DFT results

aqueous conversion of [RuF3(OH)2(H2O)]⁻ (octahedral, triplet) to [RuF3(OH)2(H2O)]⁻ (octahedral, singlet); LC-ωPBE-D3(BJ)/SMD//B3LYP-D4 with no outer waters (remark: not checked against measurements); standard Gibbs energy change at 25 °C: 68.9 kJ/mol
the aqueous conversion of [Cu(C5H7O2)(H2O)4]⁺ (octahedral, doublet, ligand bound by 2 carbonyl O) to [Cu(C5H7O2)(H2O)3]⁺ (square pyramidal, doublet, ligand bound by 2 carbonyl O), balanced by liquid water; ligand, in any protonation state: acetylacetonate; LC-ωPBE-D3(BJ)/SMD//B3LYP-D4 with no outer waters (remark: not checked against measurements); standard Gibbs energy change at 25 °C: -8.0 kJ/mol
the aqueous conversion of [Ta(C2O4)(OH)4]⁻ (distorted octahedral, singlet, ligand bound by 2 carboxyl O) to [Ta(C2O4)(OH)4(H2O)]⁻ (pentagonal bipyramidal, singlet, ligand bound by 2 carboxyl O), balanced by liquid water; ligand, in any protonation state: oxalate; r2SCAN-D4/SMD//B3LYP-D4 with no outer waters (remark: not checked against measurements); standard Gibbs energy change at 25 °C: 26.1 kJ/mol
the aqueous conversion of [Au(C2H8NO)(OH)(H2O)2]³⁺ (square planar, singlet, ligand bound by 1 amine N, protonated at alcohol O ×2) to [Au(C2H7NO)(H2O)3]³⁺ (square planar, singlet, ligand bound by 1 amine N, protonated at alcohol O), balanced by liquid water; ligand, in any protonation state: ethanolamine; ωB97M-V/SMD//B3LYP-D4 with no outer waters (remark: not checked against measurements; a structure keeps a stray imaginary mode); standard Gibbs energy change at 25 °C: 4.2 kJ/mol
the aqueous conversion of [Ti(C2H7O7P2)(OH)(H2O)3]²⁺ (octahedral, singlet, ligand bound by 2 phosphoryl O, protonated at alcohol O and phosphoryl O ×3) to [Ti(C2H8O7P2)(OH)2(H2O)2]²⁺ (octahedral, singlet, ligand bound by 2 phosphoryl O, protonated at alcohol O and phosphoryl O ×4), balanced by liquid water; ligand, in any protonation state: 1-hydroxyethane-1,1-diphosphonate; LC-ωPBE-D3(BJ)/SMD//B3LYP-D4 with no outer waters (remark: not checked against measurements); standard Gibbs energy change at 25 °C: 10.2 kJ/mol
aqueous conversion of [Fe(C6H4O2)(OH)(H2O)3] (distorted octahedral, sextet, ligand bound by 2 phenolic O) to [Fe(C6H5O2)(OH)2(H2O)3] (octahedral, sextet, ligand bound by 1 phenolic O, protonated at phenolic O), balanced by liquid water; ligand, in any protonation state: catecholate; r2SCAN-D4/SMD//B3LYP-D4 with no outer waters (remark: not checked against measurements); standard Gibbs energy change at 25 °C: 24.8 kJ/mol
aqueous conversion of [Ti(NH3)(OH)4] (trigonal bipyramidal, singlet) to [TiO(NH3)(OH)2] (tetrahedral, singlet), balanced by liquid water; LC-ωPBE-D3(BJ)/SMD//B3LYP-D4 with no outer waters (remark: not checked against measurements); standard Gibbs energy change at 25 °C: 7.4 kJ/mol
aqueous conversion of [MoCl2(OH)4]²⁻ (octahedral, triplet) to [MoOCl2(OH)2]²⁻ (trigonal bipyramidal, singlet), balanced by liquid water; r2SCAN-D4/SMD//B3LYP-D4 with no outer waters (remark: not checked against measurements); standard Gibbs energy change at 25 °C: 36.3 kJ/mol
the aqueous conversion of [TiO(H3SiO4)(OH)2]⁻ (tetrahedral, singlet, ligand bound by 1 O, protonated at O ×3) to [Ti(H3SiO4)(OH)4(H2O)]⁻ (octahedral, singlet, ligand bound by 1 O, protonated at O ×3), balanced by liquid water; ligand, in any protonation state: silicate; r2SCAN-D4/SMD//B3LYP-D4 with no outer waters (remark: not checked against measurements); standard Gibbs energy change at 25 °C: 19.8 kJ/mol
aqueous conversion of [Pb(HO2)(H2O2)(OH)] (distorted trigonal pyramidal, singlet, ligand bound by 1 O and 1 OH, protonated at O ×2 and coordinated O) to [Pb(HO2)2(H2O)] (trigonal pyramidal, singlet, ligand bound by 2 O, protonated at O ×2), balanced by liquid water; ligand, in any protonation state: peroxide; PBE0-D3(BJ)/SMD//B3LYP-D4 with no outer waters (remark: not checked against measurements); standard Gibbs energy change at 25 °C: 1.2 kJ/mol
aqueous conversion of [Zn(C3H4N2)(OH)(H2O)3]⁺ (trigonal bipyramidal, singlet, ligand bound by 1 ring N, protonated at ring N) to [Zn(C3H4N2)(OH)(H2O)2]⁺ (tetrahedral, singlet, ligand bound by 1 ring N, protonated at ring N), balanced by liquid water; ligand, in any protonation state: pyrazole; ωB97M-V/SMD//B3LYP-D4 with no outer waters (remark: not checked against measurements); standard Gibbs energy change at 25 °C: 0.4 kJ/mol
aqueous conversion of [VO(C6H7O7)(OH)(H2O)]⁺ (distorted octahedral, singlet, ligand bound by 1 alcohol O and 2 carboxyl O, protonated at carboxyl O ×3) to [VO(C6H7O7)(OH)(H2O)2]⁺ (octahedral, singlet, ligand bound by 1 alcohol O and 1 carboxyl O, protonated at carboxyl O ×3), balanced by liquid water; ligand, in any protonation state: citrate; LC-ωPBE-D3(BJ)/SMD//B3LYP-D4 with no outer waters (remark: not checked against measurements); standard Gibbs energy change at 25 °C: 9.2 kJ/mol
aqueous conversion of [TiO(C2H4NO2)(OH)2(H2O)]⁻ (distorted octahedral, singlet, ligand bound by 1 amine N and 1 carboxyl O) to [TiO(C2H4NO2)(OH)2]⁻ (square pyramidal, singlet, ligand bound by 1 amine N and 1 carboxyl O), balanced by liquid water; ligand, in any protonation state: glycinate; r2SCAN-D4/SMD//B3LYP-D4 with no outer waters (remark: not checked against measurements); standard Gibbs energy change at 25 °C: -5.3 kJ/mol
the aqueous conversion of [RuF(OH)3(H2O)2] (octahedral, triplet) to [RuF(OH)3(H2O)] (trigonal bipyramidal, singlet), balanced by liquid water; r2SCAN-D4/SMD//B3LYP-D4 with no outer waters (remark: not checked against measurements); standard Gibbs energy change at 25 °C: 20.8 kJ/mol
aqueous conversion of [Ce(OH)(H2O)7]³⁺ (dodecahedral, singlet) to [Ce(OH)(H2O)6]³⁺ (pentagonal bipyramidal, singlet), balanced by liquid water; LC-ωPBE-D3(BJ)/SMD//B3LYP-D4 with no outer waters (remark: not checked against measurements); standard Gibbs energy change at 25 °C: 5.3 kJ/mol
aqueous conversion of [Ti(C2O4)(OH)(H2O)3]⁺ (distorted octahedral, singlet, ligand bound by 2 carboxyl O) to [TiO(C2HO4)(H2O)4]⁺ (octahedral, singlet, ligand bound by 1 carboxyl O, protonated at carboxyl O), balanced by liquid water; ligand, in any protonation state: oxalate; PBE0-D3(BJ)/SMD//B3LYP-D4 with no outer waters (remark: not checked against measurements); standard Gibbs energy change at 25 °C: 13.8 kJ/mol
coordination change in water from six-coordinate octahedral [Cd(OH)2(H2O)4] to five-coordinate trigonal bipyramidal [Cd(OH)2(H2O)3] (both in the singlet state), balanced by liquid water; ωB97M-V/SMD//B3LYP-D4 with 12 explicit outer waters and a learned potential's vibrations (remark: not checked against measurements; unsure by about 10 kJ/mol); standard Gibbs energy change at 25 °C: 7.0 kJ/mol
aqueous conversion of [Al(C6H6O7)(H2O)3]⁺ (octahedral, singlet, ligand bound by 1 alcohol OH and 2 carboxyl O, protonated at carboxyl O and coordinated alcohol O) to [Al(C6H6O7)(H2O)4]⁺ (octahedral, singlet, ligand bound by 1 alcohol O and 1 carboxyl O, protonated at carboxyl O ×2), balanced by liquid water; ligand, in any protonation state: citrate; LC-ωPBE-D3(BJ)/SMD//B3LYP-D4 with no outer waters (remark: not checked against measurements); standard Gibbs energy change at 25 °C: 21.1 kJ/mol
aqueous conversion of [Co(NH3)2(H2O)4]²⁺ (octahedral, quartet) to [Co(NH3)2(H2O)3]²⁺ (trigonal bipyramidal, quartet), balanced by liquid water; PBE0-D3(BJ)/SMD//B3LYP-D4 with no outer waters (remark: not checked against measurements); standard Gibbs energy change at 25 °C: 5.5 kJ/mol
aqueous conversion of [Zr(HPO4)(OH)2(H2O)3] (pentagonal bipyramidal, singlet, ligand bound by 2 phosphoryl O, protonated at phosphoryl O) to [Zr(HPO4)(OH)2(H2O)4] (dodecahedral, singlet, ligand bound by 2 phosphoryl O, protonated at phosphoryl O), balanced by liquid water; ligand, in any protonation state: phosphate; ωB97M-V/SMD//B3LYP-D4 with 12 explicit outer waters and a learned potential's vibrations (remark: not checked against measurements; unsure by about 10 kJ/mol); standard Gibbs energy change at 25 °C: 32.0 kJ/mol
the aqueous conversion of [In(C6H5N3)(H2O)5]³⁺ (octahedral, singlet, ligand bound by 1 ring N, protonated at ring N) to [In(C6H5N3)(H2O)7]³⁺ (square antiprismatic, singlet, ligand bound by 1 ring N, protonated at ring N), balanced by liquid water; ligand, in any protonation state: benzotriazole; PBE0-D3(BJ)/SMD//B3LYP-D4 with no outer waters (remark: not checked against measurements); standard Gibbs energy change at 25 °C: 44.6 kJ/mol
aqueous conversion of [MoO2(C6H4NO2)(OH)(H2O)] (distorted octahedral, singlet, ligand bound by 1 carboxyl O and 1 ring N) to [MoO2(C6H4NO2)(OH)] (trigonal bipyramidal, singlet, ligand bound by 1 carboxyl O and 1 ring N), balanced by liquid water; ligand, in any protonation state: picolinate; r2SCAN-D4/SMD//B3LYP-D4 with no outer waters (remark: not checked against measurements); standard Gibbs energy change at 25 °C: 12.1 kJ/mol
aqueous conversion of [AgI(H2O)] (linear, singlet) to [AgI(H2O)2] (T-shaped, singlet), balanced by liquid water; r2SCAN-D4/SMD//B3LYP-D4 with no outer waters (remark: not checked against measurements); standard Gibbs energy change at 25 °C: 0.2 kJ/mol
the aqueous conversion of [VO(OH)3(H2O)]⁻ (distorted trigonal bipyramidal, doublet) to [VO(OH)3]⁻ (tetrahedral, doublet), balanced by liquid water; PBE0-D3(BJ)/SMD//B3LYP-D4 with no outer waters (remark: not checked against measurements); standard Gibbs energy change at 25 °C: 3.6 kJ/mol
the aqueous conversion of [Ti(C6H11NO4)(OH)2] (distorted octahedral, singlet, ligand bound by 1 alcohol O, 1 alcohol OH, 1 amine N and 1 carboxyl O, protonated at coordinated alcohol O) to [Ti(C6H10NO4)(OH)(H2O)] (octahedral, singlet, ligand bound by 2 alcohol O, 1 amine N and 1 carboxyl O), balanced by liquid water; ligand, in any protonation state: bicinate; r2SCAN-D4/SMD//B3LYP-D4 with no outer waters (remark: not checked against measurements); standard Gibbs energy change at 25 °C: 1.5 kJ/mol
the aqueous conversion of [Al(C2H5NO2)(OH)(H2O)4]²⁺ (octahedral, singlet, ligand bound by 1 carboxyl O, protonated at amine N) to [Al(C2H4NO2)(H2O)4]²⁺ (octahedral, singlet, ligand bound by 1 amine N and 1 carboxyl O), balanced by liquid water; ligand, in any protonation state: glycinate; LC-ωPBE-D3(BJ)/SMD//B3LYP-D4 with no outer waters (remark: not checked against measurements); standard Gibbs energy change at 25 °C: -7.8 kJ/mol
the aqueous conversion of [Ni(NH2OH)(H2O)5]²⁺ (octahedral, triplet, ligand bound by 1 amine N, protonated at O on N) to [Ni(NH2OH)(H2O)5]²⁺ (octahedral, triplet, ligand bound by 1 O on N, protonated at amine N), ligand, in any protonation state: hydroxylamine; ωB97M-V/SMD//B3LYP-D4 with 12 explicit outer waters and a learned potential's vibrations (remark: not checked against measurements; unsure by about 10 kJ/mol); standard Gibbs energy change at 25 °C: 11.0 kJ/mol
aqueous conversion of [VO(C3H2O4)(OH)(H2O)2] (distorted octahedral, singlet, ligand bound by 2 carboxyl O) to [VO2(C3H3O4)(H2O)2] (trigonal bipyramidal, singlet, ligand bound by 1 carboxyl O, protonated at carboxyl O), balanced by liquid water; ligand, in any protonation state: malonate; LC-ωPBE-D3(BJ)/SMD//B3LYP-D4 with no outer waters (remark: not checked against measurements); standard Gibbs energy change at 25 °C: 2.7 kJ/mol
aqueous conversion of [TiF(OH)4]⁻ (trigonal bipyramidal, singlet) to [TiOF(OH)2]⁻ (tetrahedral, singlet), balanced by liquid water; PBE0-D3(BJ)/SMD//B3LYP-D4 with no outer waters (remark: not checked against measurements); standard Gibbs energy change at 25 °C: -15.4 kJ/mol
aqueous conversion of [In(H2P2O7)(H2O)5]⁺ (octahedral, singlet, ligand bound by 1 phosphoryl O, protonated at phosphoryl O ×2) to [In(H2P2O7)(H2O)4]⁺ (octahedral, singlet, ligand bound by 2 phosphoryl O, protonated at phosphoryl O ×2), balanced by liquid water; ligand, in any protonation state: pyrophosphate; r2SCAN-D4/SMD//B3LYP-D4 with no outer waters (remark: not checked against measurements); standard Gibbs energy change at 25 °C: -5.3 kJ/mol
the aqueous conversion of [Ga(HO2)2(H2O)4]⁺ (octahedral, singlet, ligand bound by 2 O, protonated at O ×2) to [Ga(HO2)2(H2O)3]⁺ (trigonal bipyramidal, singlet, ligand bound by 2 O, protonated at O ×2), balanced by liquid water; ligand, in any protonation state: peroxide; LC-ωPBE-D3(BJ)/SMD//B3LYP-D4 with no outer waters (remark: not checked against measurements); standard Gibbs energy change at 25 °C: 10.3 kJ/mol
aqueous conversion of [La(HPO4)(H2O)8]⁺ (capped square antiprismatic, singlet, ligand bound by 1 phosphoryl O, protonated at phosphoryl O) to [La(HPO4)(H2O)7]⁺ (dodecahedral, singlet, ligand bound by 1 phosphoryl O, protonated at phosphoryl O), balanced by liquid water; ligand, in any protonation state: phosphate; r2SCAN-D4/SMD//B3LYP-D4 with no outer waters (remark: not checked against measurements); standard Gibbs energy change at 25 °C: 3.5 kJ/mol